Calculations on an O atom (bonded to 2 In, 1 Ga and 1 Zn; 3.32 Å from the defect) at an O vacancy holding two H (charge +2; as one H on metal and a hydroxyl; the missing O was bonded to 3 In; nearest metals In at 2.0 Å, In at 2.3 Å, In at 2.6 Å, In at 2.9 Å and In at 3.3 Å) in amorphous In-Ga-Zn oxide (In:Ga:Zn = 5:1:6) with HSE06 on r2SCAN geometries (remark: such values missed their lab check; a learned potential made the glass) yield an electric quadrupole coupling constant C_Q of the O-17 nucleus of 2.11 MHz.